r2SCAN meta-GGA run on copper sulfide (CuS2) [Pbcn, #60] finished: formation energy per atom = -0.1 eV per atom
r2SCAN+rVV10 run on gamma′-AlCu3 finished: formation energy per atom = -0.2 eV per atom; vs lab value: AlCu3 (phase not stated): formation enthalpy = -16.8 kcal/mol, or -0.182 eV/atom (298 K)
r2SCAN meta-GGA run on Li2Sc2Hf2N5 [P-3m1] finished: formation energy per atom = -1.8 eV per atom
r2SCAN meta-GGA run on Ta2Te2O11 [P-1] finished: formation energy per atom = -1.9 eV per atom
r2SCAN meta-GGA run on intermetallic Co5Ir4 [Cmcm, #63] finished: formation energy per atom = 0.0 eV per atom
r2SCAN meta-GGA run on intermetallic TaMnIr2 [P4/mmm, #123] finished: formation energy per atom = -0.5 eV per atom
r2SCAN meta-GGA run on CuScS2 [C2/m] finished: formation energy per atom = -1.5 eV per atom
r2SCAN+rVV10 run on O11P2Si3 [P-1, #2] finished: formation energy per atom = -2.7 eV per atom
r2SCAN+U+rVV10 run on manganese titanium fluoride (Mn2Ti2F15) [P21, #4] finished: formation energy per atom = -3.1 eV per atom
DFT (PBEsol) run on intermetallic TaIr4Ga3 [I4/mmm, #139] finished: formation energy per atom = -0.5 eV per atom
r2SCAN+rVV10 run on Cs2Sc2Te3S [P3m1] finished: formation energy per atom = -1.6 eV per atom
r2SCAN+rVV10 run on Ag2O3 [Fdd2] finished: formation energy per atom = -0.1 eV per atom; vs lab value: formation enthalpy = 33.9 kJ/mol (298 K)
r2SCAN meta-GGA run on Ba7In4HfTa4O24 [R3m] finished: formation energy per atom = -3.0 eV per atom
r2SCAN meta-GGA run on BHf2P [P63/mmc, #194] finished: formation energy per atom = -1.1 eV per atom
r2SCAN+rVV10 run on intermetallic InGaSn2 [I-42d, #122] finished: formation energy per atom = 0.1 eV per atom
r2SCAN meta-GGA run on intermetallic Ti3Ta2Re4Pd [P4/mmm, #123] finished: formation energy per atom = -0.5 eV per atom
r2SCAN+rVV10 run on gadolinium lutetium aluminum oxide (GdLu2Al5O12) [I4122, #98] finished: formation energy per atom = -3.6 eV per atom
r2SCAN meta-GGA run on dysprosium ruthenium gallium silicide (Dy2Ru2GaSi3) [Pm, #6] finished: formation energy per atom = -0.9 eV per atom
r2SCAN meta-GGA run on CHf2P [P63/mmc, #194] finished: formation energy per atom = -1.2 eV per atom
r2SCAN meta-GGA run on potassium molybdenum nitride (K2Mo9N12) [P-31m, #162] finished: formation energy per atom = -0.5 eV per atom
r2SCAN+rVV10 run on intermetallic Mg8Bi7 [P-3m1, #164] finished: formation energy per atom = -0.2 eV per atom
r2SCAN meta-GGA run on Tl2PuO4 [Pbam] finished: formation energy per atom = -1.9 eV per atom
r2SCAN meta-GGA run on Al7C3N3 [P63mc, #186] finished: formation energy per atom = -0.8 eV per atom
HSE06 hybrid DFT run on Hf5Ti17Sb2O48 [P1] finished: formation energy per atom = -3.1 eV per atom
r2SCAN+U run on CuMnO6Te [P42nm, #102] finished: formation energy per atom = -1.3 eV per atom
r2SCAN meta-GGA run on lithium nickel aluminum bromide (LiNiAlBr6) [R3, #146] finished: formation energy per atom = -1.2 eV per atom
r2SCAN meta-GGA run on cubic antiperovskite Ca3NSb finished: formation energy per atom = -1.3 eV per atom
r2SCAN+U run on alpha-NiMoO4 [C2/m] finished: formation energy per atom = -1.7 eV per atom; vs lab value: formation enthalpy = -1.816 eV/atom (298 K)
r2SCAN meta-GGA run on Ge3O16SiZn8 [P-4m2, #115] finished: formation energy per atom = -1.8 eV per atom
r2SCAN meta-GGA run on copper niobium oxide (CuNb3O8) [P21/c, #14] finished: formation energy per atom = -2.6 eV per atom
r2SCAN meta-GGA run on BaBe4N12Sr9Ti2 [P4/nmm, #129] finished: formation energy per atom = -1.1 eV per atom
r2SCAN meta-GGA run on terbium iridium silicide (Tb2Ir3Si) [P63/mmc, #194] finished: formation energy per atom = -1.0 eV per atom